Simulation summary

a-InGaZnO (In:Ga:Zn = 1:3:6), O vacancy holding one H (charge 0; as H on metal; the missing O was bonded to 1 Ga and 3 Zn; nearest metals Zn at 1.5 Å, Zn at 1.9 Å, Zn at 2.3 Å, Ga at 2.5 Å and In at 3.6 Å) by HSE (remark: not checked against measurements; a learned potential made the glass; it may ionize in a larger cell) -> ΔE vs. the mean of the q+1 and q−1 charge states (state q never stable if ΔE > 0) 1.10 eV
a-InGaZnO (In:Ga:Zn = 1:3:2), interstitial H (charge 0; as H on metal; nearest metals Zn at 1.7 Å, Zn at 1.9 Å, Zn at 2.7 Å, In at 2.8 Å and Zn at 2.8 Å) by HSE (remark: not checked against measurements; a learned potential made the glass) -> −U/2 with U = E(q+1) + E(q−1) − 2E(q), positive if this form is never stable, counting only the hydride at -1 2.17 eV